* In-Ga-Zn oxide (amorphous, 1:3:6 metal atomic ratio), H atom (neighbours Ga at 1.59 Å (which has 3 O), Zn at 1.72 Å (4 O); nearest O at 2.29 and 2.48 Å) at an O vacancy holding one H (charge 0; as H on metal; the missing O was bonded to 1 Ga and 3 Zn; nearest metals Zn at 1.6 Å, Zn at 1.7 Å, Zn at 1.8 Å, Zn at 3.5 Å and Zn at 3.5 Å): LAK on r²SCAN geometries (remark: not checked against measurements; a learned potential made the glass; this form is never the stable one in HSE06) isotropic hyperfine constant A_iso of ¹H 13.9 MHz, principal hyperfine parameter A_ii of ¹H (smallest in magnitude) 12.4 MHz, ¹H A-tensor principal value (middle by absolute value) 12.7 MHz, largest-magnitude principal value of the ¹H hyperfine tensor 16.5 MHz
* baddeleyite (zirconia), Se_O, in its lowest form at each charge: HSE06 (remark: not checked against measurements) variation in defect formation energy with Fermi level at the top of the valence band, charge state +2, isotropic volume change of -1.5% 223 meV, variation in defect formation energy with Fermi level at the top of the valence band, charge state +2, isotropic volume change of +1.5% -241 meV, change in defect formation energy at -2% biaxial strain in the (001) plane for charge state +2, with the Fermi level at the VBM 279 meV, change in defect formation energy at +2% biaxial strain in the (001) plane for charge state +2, with the Fermi level at the VBM -402 meV, formation energy change ΔE_form at the VBM for defect charge +2 (uniaxial stress ∥ [100], -1% strain) 83 meV, formation energy change ΔE_form at the VBM for defect charge +2 (uniaxial stress ∥ [100], +1% strain) -88 meV
* reaction MoCp(CO)2(NO)* → MoCp(CO)(NO)* + CO* on Mo(110) precovered with 1.7 (Cp) per nm², 1.75 nm² cell: harmonic transition-state theory on optB88-vdW//rev-vdW-DF2 (remark: the same calculation in rev-vdW-DF2 missed its lab check on clean surfaces' barriers; may be too fast, as any rise to the separated fragments isn't counted) log₁₀ of the reaction probability per gas-surface collision at 300 °C, without blocking by the layer 0.0
* polar orthorhombic (Pca21) Hf0.5Zr0.5O2 with Ni on 9.38% of the cation sites and compensating vacancies on 4.69% of the O sites, stress-free, one quasi-random Zr15Hf14Ni3O61 cell, single domain, axis 1 the long one and 3 along the polarization as counted from fluorite: r²SCAN+rVV10 (remark: not checked against measurements) piezoelectric modulus e33 -1.04 C/m², piezoelectric modulus e31 -0.24 C/m², piezoelectric modulus e32 -0.93 C/m², piezoelectric modulus e15 0.08 C/m², piezoelectric modulus e24 0.92 C/m²
* one Ne atom on free-standing monolayer h-BN with a divacancy, in its physisorption well: r²SCAN+rVV10 guest–midplane distance 3.03 angstrom, in-plane radial distance r from the defect center 3.59 angstrom, net Bader charge of neon -0.01 e, minimum Ne(guest)–B(sheet) distance 3.04 angstrom, minimum Ne(guest)–N(sheet) distance 3.28 angstrom, maximal single-atom displacement in the host sheet 0.02 angstrom
* Y-doped wurtzite GaN with Y on 16.7% of cation sites, (0001) film at 0% biaxial strain, one quasi-random Ga40Y8N48 cell: r²SCAN+rVV10 (remark: not checked against measurements) longitudinal bulk acoustic wave velocity along the c axis, open circuit 7.14 km/s
* cubic nickel disilicide [Fm-3m, no. 225], substrate-free layer, 4.97 nm thick, parallel to the (111) plane, 48 atomic layers, both faces Si-terminated and cut 0.78 Å above the next Ni layer, 300 K, current along [10-1], by projection on atomic spheres: r²SCAN layer-resolved ballistic conductance fraction (layer 1 from the top, Si plane) 1.8 %, layer-resolved ballistic conductance fraction (layer 2 from the top, Ni plane) 4.2 %, layer-resolved ballistic conductance fraction (layer 3 from the top, Si plane) 0.7 %, layer-resolved ballistic conductance fraction (layer 4 from the top, Si plane) 0.9 %, layer-resolved ballistic conductance fraction (layer 5 from the top, Ni plane) 3.5 %, layer-resolved ballistic conductance fraction (layer 6 from the top, Si plane) 1.1 %
* CoF2* on Co(0001): detailed balance with unit sticking on optB88-vdW//rev-vdW-DF2 (remark: the same calculation in rev-vdW-DF2 missed its lab check on binding energies) log10 of the desorption rate constant in s⁻¹ at 200 °C -11.9, log10 of the desorption rate constant in s⁻¹ at 300 °C -6.9, log10 of the desorption rate constant in s⁻¹ at 400 °C -3.4
* Al [Fm-3m], N migration by the interstitial mechanism, path: the lowest for long-range travel: RPBE (remark: the same calculation in PBEsol missed its lab check) lowest principal component of the activation elastic dipole tensor, transition state minus the orientation average of the ground state (positive if the crystal expands) -3.2 eV, ΔP_2 (ΔP_1 ≤ ΔP_2 ≤ ΔP_3), principal values of the saddle-point elastic dipole minus the orientation-averaged ground-state dipole, positive = expansive 1.4 eV, maximum eigenvalue of the elastic dipole difference P_saddle − ⟨P_gs⟩, with ⟨ ⟩ the average over orientations (positive = expansive) 1.5 eV
* α-alumina, Hg_Al, charge -1: r²SCAN (remark: such values missed their lab check, which had only other elements) Al 2p ΔBE (initial state, defective minus perfect crystal, 3-atom average at 2.9 Å from the defect center) -0.43 eV, initial-state shift in Al 2p core-electron binding energy (ΔCEBE) from its perfect-crystal value, for a single atom 3.0 Å from the defect center -0.71 eV, Al 2p ΔBE (initial state, defective minus perfect crystal, 2-atom average at 3.1 Å from the defect center) -0.38 eV
* amorphous InGaZnO4 with a low mass density of 4.75 g cm⁻³, Ga atom (neighbours O at 1.84, 1.84 and 1.87 Å; H at 1.56 Å; nearest metal In at 2.99 Å; 1.56 Å from the defect) at interstitial H (charge -1; as H on metal; nearest metals Ga at 1.6 Å, Ga at 2.0 Å, Ga at 2.8 Å, Zn at 3.3 Å and In at 3.4 Å): HSE06 ΔSCF on r²SCAN geometries (remark: not checked against measurements; a learned potential made the glass; usually not the lowest form at this charge; without the cell's charged background, about 0.2 eV higher per unit of positive charge) core-electron binding energy shift ΔCEBE of Ga 2p from the Ga mean in the defect-free film -0.34 eV
* Cl + Pt system (two neutral atoms in free space), lowest electronic state found, head-on collision, by centre-of-mass energy: scalar-relativistic Hartree-Fock (remark: not checked against measurements) minimum internuclear distance at a collision energy of 300 eV 0.839 angstrom, minimum internuclear distance at a collision energy of 1000 eV 0.604 angstrom, minimum internuclear distance at a collision energy of 3000 eV 0.4256 angstrom